First-principles data

[DFT-r2SCAN] hexagonal Al3Ni2Zr (space group P6/mmm, #191): elastic modulus c11 = 263 GPa, elastic modulus c12 = 86.9 GPa, elastic modulus c13 = 80.0 GPa, elastic modulus c33 = 315 GPa, elastic modulus c44 = 108 GPa